- MgMnSe2 (P4/mmm), 3 + 3 superlattice: r2SCAN (remark: not the ground state) net magnetic moment μ 1.25 μ_B/atom
- BSiGeAs (P-4), 2 + 2 superlattice: PET-MAD-S 1.6 (machine-learned potential) θD^el 496.1 K
- LiNaTaNbSe6 (Amm2), 2 + 2 superlattice: r2SCAN average volume per atom 34.5 Å3/atom
- SrCuGe2 (Cmcm): r2SCAN average volume per atom 20.7 Å3/atom
- NbW2Al (P4/mmm): HSE06 incompressibility 228 GPa
- Ca3Ba3S5 (C2/m), m/n superlattice, m = 2, n = 2: SCAN+rVV10 calculated Eg 0.00 eV
- Sb2S2Te, sheet, two layers, parallel, S over Sb: HSE06+D3 calculated lowest direct band-gap energy E_dir 1.516 eV, bilayer binding energy 0.207 J/m^2
- SnAt2, atomically thin sheet, 2L, θ = 180°, At atop Sn: r2SCAN+rVV10 lattice parameter a 4.533 Å, avg. NN distance rNN 3.263 Å, geometric thickness (center to center of the outermost atoms) 11.14 Å, spacing d between monolayer centers in the bilayer 7.243 Å
- ZrSeHBr (R3m): TM (remark: doubtful: it includes the strain energy of another functional's geometry) heat of formation -1.31 eV atom⁻¹
- RhCoZr4 (P4/nmm), m/n superlattice, m = 2, n = 2: PBEsol net magnetic moment μ 0.07 μ_B/atom
- MoSi2-type AlAu2: optPBE-vdW elastic modulus C33 169.0 GPa, elastic modulus C44 29.18 GPa, Poisson's ratio (Hill) 0.417, longitudinal acoustic velocity (polycrystalline average) 3.320 km s⁻¹, polycrystalline transverse sound velocity 1.250 km s⁻¹, θD^el 164.0 K
- ordered CuIn0.5Al0.5STe (P1): r2SCAN average volume per atom 23.9 Å3/atom